DFT results

Within rev-vdW-DF2, CaInGe (space group P63/mmc) is found to have a ΔEf of -0.45 eV/atom.

Within DFT (LDA), Tl5Cl3Br2 (space group C2/m) (remark: doubtful: it includes the strain energy of another functional's geometry) is found to have a ΔEf of -1.02 eV/atom.